Within PBE0-D3(BJ)//ωB97X-D3(BJ), gaseous W(CF3)F5 (name: pentafluoro(trifluoromethyl)tungsten) (remark: not checked against measurements) is found to have a vertical ionisation energy (VIE) of 12.04 eV, an adiabatic ionization potential with rearrangement of the cation of 9.26 eV, an electron affinity at the fixed neutral geometry of 2.68 eV, an adiabatic electron affinity (AEA) of 3.54 eV and an anion vertical detachment energy of 4.25 eV.

Within a mean-field microkinetic model on r2SCAN+rVV10//rev-vdW-DF2 (worse than guessing on published processes), thermal ALD of CoAl on Al/Co-terminated CoAl(110) using Co(acac)3 followed by AlH(CH₃)₂ (doses: 10 Pa for 2 s then 100 Pa for 10 s, with 5 s purges, acac: acetylacetonate) (remark: this model missed its lab check; the model has no sink for the precursor's carbon, so any that stays limits growth; the slab's lower magnetic state isn't used; no growth of CoAl, with solid C favoured; that may be false, as this functional puts deposition too far uphill) is found to have a net Al loading per cycle at T = 100 °C of 0.00 atoms/nm² and a net Co loading per cycle at T = 100 °C of 0.00 atoms/nm².

Within DFT (r2SCAN), cubic In1 Ni2 Ti1 (space group Fm-3m) (r²SCAN geometry) (remark: the lattice has imaginary phonons at 295 K in one or more functionals) is found to have a product of bulk resistivity and electron mean free path, ρ₀λ, for constant mean free path of 10.3 ×10⁻¹⁶ Ω m².

Within RPBE on r2SCAN geometries, a Na-for-Al substitution in tetragonal titanium trialuminide (space group I4/mmm) (most stable of the symmetry-inequivalent sites, chemical-potential limits from the pure elements or the onset of spontaneous vacancies, other compounds neglected) (remark: not checked against measurements) is found to have a Na impurity formation energy in the Ti-rich limit, referenced to bulk Na of 2.04 eV and a Na impurity formation energy in the Al-rich limit, referenced to bulk Na of 2.56 eV.

An H atom (of a hydroxyl; nearest O at 0.975 and 2.00 Å; its O has Zn at 2.09 Å (which has 4 O), In at 2.32 Å (5 O)) at an O vacancy holding two H (charge +2; as one H on metal and a hydroxyl; the missing O was bonded to 3 In and 1 Zn; nearest metals Zn at 1.9 Å, In at 2.0 Å, In at 2.3 Å, In at 2.9 Å and Zn at 3.7 Å) in In-Ga-Zn oxide (amorphous, 1:1:2 metal atomic ratio) was studied in DFT (r2SCAN) (remark: such values missed their lab check, which had only other elements; a learned potential made the glass), where its ²H QCC (C_Q) equals 0.273 MHz and its η (EFG) equals 0.03.

Within DD-PBE0, N on O's site in amorphous In-Ga-Zn oxide (In:Ga:Zn = 1:4:1) (at an O site originally bonded to Ga at 1.83 Å, Ga at 1.87 Å, In at 2.25 Å) (remark: a learned potential made the glass; not checked against measurements, and a related check on crystals missed; a single hole may be bound too weakly; one site in one model) is found to have an effective correlation energy U of 0.91 eV.

the exchange reaction TiI₄(g) + Al(C₂H₅)₃(g) → Ti(C₂H₅)I₃(g) + Al(C₂H₅)₂I(g) was studied in ωB97X-D3(BJ), where its Ti–I bond distance (reacting bond, first reactant) equals 2.49 Å, its Ti-I Mayer BO (reacting bond, reactant 1) equals 1.33, its Hirshfeld stockholder charge of the first reactant's titanium atom equals 0.17 e, its Al–C bond length (reacting bond, second reactant) equals 1.96 Å, its second-reactant Mayer bond order for the Al–C bond that undergoes reaction equals 1.03 and its Hirshfeld partial charge on the Al atom of the second reactant equals 0.57 e.

Within r2SCAN-D4//ωB97X-D3(BJ), the gas-phase dissociative ionization e⁻ + Al(EtCp)Me2 → AlMe2⁺ + EtCp + 2 e⁻ (remark: not checked against measurements) is found to have a 0 K thermochemical threshold energy of 9.43 eV.

Within r2SCAN+rVV10, substrate-free 1L 2H-WSe₂ with one H adatom (remark: the same atoms are lower as another defect; not checked against measurements) is found to have a binding energy of the free neutral atom to the sheet (positive if bound) of 0.37 eV.

Within r2SCAN+rVV10, Pca2₁ Hf₀.₅Zr₀.₅O₂ with 3.12% Zn on cation sites, compensated by vacancies on 1.56% of O sites (fully relaxed, one Zr₁₆Hf₁₅ZnO₆₃ SQS, uniform switching through the tetragonal P4_2/nmc structure) (remark: this method missed its lab check; real films switch at far lower fields) is found to have an intrinsic coercive field from max. dE/dP along the path, forward switching of 10.9 MV/cm and an intrinsic coercive field from max. dE/dP along the path, backward switching of 10.3 MV/cm.

Within transition-state theory on r2SCAN+rVV10, ethanol adsorbed on bare Cu(111) (0.88 nm² cell, gas at 10 Pa) is found to have a log10 θ_mol,eq (fractional, non-reactive) at 250 °C of -6.0.

Within PBEsol ΔSCF on r2SCAN geometries, an O atom (bonded to 2 Si at 1.64 to 1.72 Å and 1 W at 2.46 Å; 2.5 Å into the amorphous SiO2 from the electrode's outer plane) in a stack of amorphous SiO₂ film with W(110) top and bottom electrodes and 1.8 × 10¹⁴ cm⁻² of extra oxygen (remark: atoms' shifts narrowly missed their lab check; one small model of the interface; the stack has a lower, rebuilt form; the shift's zero is unsure by a few tenths of an eV) is found to have an O 1s BE shift (reference: mean peak position in amorphous SiO₂, 3–5.5 Å from the metal) of -0.62 eV, an O 1s binding energy shift due to initial-state effects, relative to the mean over O atoms in the amorphous SiO₂ lying 3 to 5.5 Å from the metal of 0.37 eV and a core-hole screening contribution to the O 1s shift with respect to the average line in the amorphous SiO₂ between 3 and 5.5 Å from the metal of -0.99 eV.

A Cu-for-Ta substitution in tetragonal N3 Ta4 (space group I4/mmm) (ordered alloy, lowest of the nonequivalent lattice sites) was studied in PBEsol on r2SCAN geometries (remark: not checked against measurements), where its dissolution energy of Cu with elemental bulk Cu and Ta as reference states equals 2.03 eV.

Within r2SCAN on r2SCAN+rVV10 geometries, the reaction B-N + NH3 → B-NH2 + H-N of one molecule with one B-N bond in a-BN (sp²) (attack at the B of one BN3 unit, 1.47 Å bond taken as typical, leaving N shared by 3 B at 110° and 122° to this bond) (remark: barely checked against measurements; the glass is a bond-switching model; other bonds change too; probably about 0.2 eV too low, to judge by coupled cluster on molecules; includes the molecule's move from another atom, where it may react more easily; the attacked bond doesn't fully break) is found to have a transition-state energy above the molecule's lowest state beside the bond of 2.25 eV.

HI on the (0001) surface of ruthenium was studied in detailed balance with unit sticking on RPBE//rev-vdW-DF2 (remark: the same calculation in rev-vdW-DF2 missed its lab check on binding energies; some starts fell apart, so it may be short-lived), where its common logarithm of the desorption rate coefficient k_des in s⁻¹ at 200 °C equals 13.2, its common logarithm of the desorption rate coefficient k_des in s⁻¹ at 300 °C equals 13.3 and its common logarithm of the desorption rate coefficient k_des in s⁻¹ at 400 °C equals 13.5.

Within PBE0-D3(BJ), the gas-phase reaction IrI4 → IrI3 + I is found to have a R(Ir-I_LG) in the reactant, LG = leaving group of 2.526 Å, a total Wiberg-Mayer bond order to the leaving ligand of 0.81, a relaxed force constant (1/compliance constant) of the scissile bond of 192 N/m, a sum of Bader atomic charges over the leaving ligand in the reactant of -0.12 e and a De (frozen fragment geometries) of 274 kJ mol⁻¹.

A surface Mo atom (bonded to H and 10 Mo, and to C and Ga of the adsorbate; 0.1 Å above the adsorbate-free surface's top heavy atom; one of 2 alike) beside intact adsorbed GaEt3 on pristine Mo(110) (adsorbed at a surface density of 0.89 × 10¹⁴ per cm²) was studied in r2SCAN ΔSCF on r2SCAN+rVV10 geometries (remark: its lab check passed, but had no case like this; at best metastable, as a reacted form is lower), where its Mo 3d5/2 XPS peak position on a Fermi-referenced binding-energy scale calibrated with one measured line equals 227.82 eV, its ΔEB(Mo 3d5/2) relative to the substrate line equals -0.08 eV, its initial-state contribution to the Mo 3d5/2 core-level shift relative to the substrate peak equals 0.03 eV and its final-state contribution to the Mo 3d5/2 core-level shift relative to the substrate peak equals -0.11 eV.

The reaction [C2H3O2]* + HfCl4 → Cl* + [C2H3O2]HfCl3 at a full inhibitor layer of acetic acid (bound by AcOH + NH2* → C2H3O2* + NH3; 4.3 per nm²) on a-Si₃N₄ surface bearing 4.3 NH₂ groups and 4.3 NH groups per nm² (1.16 nm² surface unit cell, gas-phase pressure of 10 Pa) was studied in transition-state theory on rev-vdW-DF2//r2SCAN+rVV10 (remark: not checked against measurements; its edge-sharing tetrahedra may be unusually reactive; one patch of a glass that a learned potential made; the slab has a lower form; with estimated vibrations), where its log10 of the net turnover frequency in s⁻¹ at 150 °C, neglecting competing reactions equals -19.4, its log10 of the net turnover frequency in s⁻¹ at 250 °C, neglecting competing reactions equals -13.3 and its log10 of the net turnover frequency in s⁻¹ at 350 °C, neglecting competing reactions equals -10.5.

Within transition-state theory on RPBE with PBEsol's prefactor, Ru/Rh(111) (single adatom, 3% biaxial compression) (remark: not checked against measurements; only a scale, as the barrier is under 3 kT) is found to have a jump rate per path along the easiest diffusion direction at 250 °C of 1.4e+11 s⁻¹ and a jump rate per path along the easiest diffusion direction at 400 °C of 2.5e+11 s⁻¹.

Within r2SCAN on r2SCAN+rVV10 geometries, an N atom (in C11H24N3Zr; bonded to 2 C and Zr; accepting an H bond from O; one of 2 alike) of reacted ZrCp(NMe2)3 (turned into C11H24N3Zr (with H from the slab, on O)) on SiO₂(101) (α-cristobalite, single SiOH: 4.9 nm⁻²) (adsorbed at a surface density of 0.61 × 10¹⁴ per cm²) (remark: other products may be lower) is found to have a ground-state q_Bader(N) of -1.28 e, a Bader charge of N with the core hole (hole charge included) of -1.21 e, a gain in QTAIM electron population of the adsorbate due to the core hole (exaggerates the charge transfer) of 0.13 and an initial-state N 1s CLS range over like atoms (max − min) of 0.23 eV.

Within r2SCAN molecular dynamics, the recoil ejection of SiH from the surface of Si(110):H (1 H on each outermost Si) (1.25 nm² cell, 0 K, initial velocity along the outward normal given to the whole SiH unit, which is anchored by 3 Si-Si bonds and whose Si sits 1.22 Å below the top atom) (remark: this method missed its lab check on differences between elements' cohesive energies) is found to have an Eth for recoil ejection of 10.3 eV and an Eth(recoil)/E_removal(frozen atoms) of 1.40.

Within r2SCAN-D4/SMD//B3LYP-D4, the Si–Ge bond-breaking step in the wet etching of SiGe (modeled by the SiH₂(GeH₃)-GeH₃ cluster) by aqueous HF with HCl (explicit solvation by 3 extra waters, 1 molar etchant in preassociated form, direct channel, not via an adduct) (remark: this method missed its lab check; the change with temperature is unreliable; ωB97M-V's barriers for Ge and SiGe are far above those from measured etch rates) is found to have a log₁₀(k_TST/s⁻¹) per bond (80 °C, [preassociated etchant] = 1 M) of -5.8.

Within B3LYP-D4/C-PCM, the second transition state in the aqueous cleavage of the Si-Si bond of Si(OH)3-SiH3 (a cluster model of silicon) by OH⁻ (4 further explicit waters, etchant at 1 mol/L, associative path; at this point: Si-Si breaks and H transfer) is found to have a distance between the central Si and the leaving Si of 2.987 Å and an imaginary frequency (absolute value) of 147 cm-1.

The etch step (*C)3SiH + HF(g) + H2O(g) → (*C)3SiF + H2(g) + H2O(g) (HF replacing H, with H2O as the proton's relay) on 4H-SiC(0001):H (1 H per top Si) (simulation cell of 0.98 nm²) was studied in transition-state theory on rev-vdW-DF2//r2SCAN+rVV10 (remark: r2SCAN+rVV10 missed its lab check on barriers; on the hexagonally stacked one of this polytype's two terraces), where its log10 of the elementary-step rate constant in s⁻¹ from the adsorbed state at T = 25 °C equals -12.4, its log10 of the elementary-step rate constant in s⁻¹ from the adsorbed state at T = 250 °C equals -2.8 and its log10 of the elementary-step rate constant in s⁻¹ from the adsorbed state at T = 600 °C equals 2.1.

AuAl (space group P21/m) (averaged over orientations, single crystal with fully diffuse surfaces) was studied in PBEsol + a Boltzmann size-effect model (remark: not checked against measurements; its bulk resistivity comes from a calculation that missed its lab check), where its ρ(295 K) of a square wire, w = h = 5 nm equals 42.5 μΩ·cm, its ρ(295 K) of a square wire, w = h = 10 nm equals 27.1 μΩ·cm, its ρ(295 K) of a square wire, w = h = 20 nm equals 19.2 μΩ·cm and its ρ(295 K) of a square wire, w = h = 50 nm equals 14.6 μΩ·cm.

wz-GaN:Be,Hf with 25% Be and 25% Hf as percentages of all cation sites (zero stress, one Ga₂₄Be₁₂Hf₁₂N₄₈ special quasirandom structure (SQS)) was studied in r2SCAN+rVV10, where its average Born effective charge of Ga perpendicular to the c axis equals 2.70 e, its mean Z*zz of Ga (z ∥ c) equals 2.83 e, its average Born effective charge of Be perpendicular to the c axis equals 1.91 e, its mean Z*zz of Be (z ∥ c) equals 1.82 e, its average Born effective charge of Hf perpendicular to the c axis equals 3.68 e and its mean Z*zz of Hf (z ∥ c) equals 4.53 e.

cerium-doped HfO₂ in the polar Pca2_1 phase, Ce on 6.25% of cation sites (-3% biaxially strained (111) film, disorder represented by a single Hf₃₀Ce₂O₆₄ SQS, concerted polarization flip, polar and spacer layers exchanging roles) was studied in DFT (LDA) (remark: not checked against measurements), where its ΔEsw (switching barrier) equals 30.4 meV per formula unit, its energy of the switched state relative to the initial state, with the dopant sites unchanged equals 0.0 meV per formula unit and its half the switched polarization along c equals 57.8 μC cm⁻².

Within DFT (LDA), polar Pca2₁ ZrO₂ with cation-site La and anion-site F fractions of 12.5% and 6.25% respectively (zero stress, one Zr₂₈La₄O₆₀F₄ special quasirandom structure (SQS)) (remark: not checked against measurements) is found to have a direction-averaged optical permittivity of 5.25.

Sc/Ta co-substituted anatase TiO₂ with 2 Sc and 2 Ta on the Ti sublattice per 8 f.u. (lowest in energy of the arrangements tried, relaxed to σij = 0, P-1 space group) was studied in HSE06 on r2SCAN+rVV10 geometries (remark: not checked against measurements), where its calculated band gap equals 3.76 eV.

Within HSE06 on r2SCAN geometries, an O atom (bonded to 1 In, 1 Ga and 2 Zn; 3.93 Å from the defect) at interstitial H (charge -1; as H on metal; nearest metals Zn at 1.6 Å, In at 2.3 Å, In at 2.6 Å, Ga at 3.4 Å and In at 3.6 Å) in In-Ga-Zn oxide (amorphous, 2:2:1 metal atomic ratio) (remark: such values missed their lab check; a learned potential made the glass; usually not the lowest form at this charge) is found to have a NQCC C_Q for ¹⁷O of -3.76 MHz.

gaseous NiF3 (name: nickel trifluoride) was studied in ωB97M-V//ωB97X-D3(BJ), where its ΔE_relax (anion, neutral geometry → anion geometry) equals -0.47 eV.

Within transition-state theory on rev-vdW-DF2//r2SCAN+rVV10, the reaction O-H* + CoCp2 → O-Co(C5H5)* + CpH (CoCp2 = bis(cyclopentadienyl)cobalt) on TiN(111), with a full layer of O in the places of the next N, and H on one O in three (0.93 nm² cell, gas at 10 Pa) (remark: this method missed its lab check on sticking probabilities; from a constrained structure, not a true saddle; with estimated vibrations) is found to have a log10 of the net turnover frequency in s⁻¹ at 150 °C, neglecting competing reactions of -4.7, a log10 of the net turnover frequency in s⁻¹ at 250 °C, neglecting competing reactions of -3.9, a log10 of the net turnover frequency in s⁻¹ at 350 °C, neglecting competing reactions of -3.3 and a log10 of the net turnover frequency in s⁻¹ at 450 °C, neglecting competing reactions of -2.8.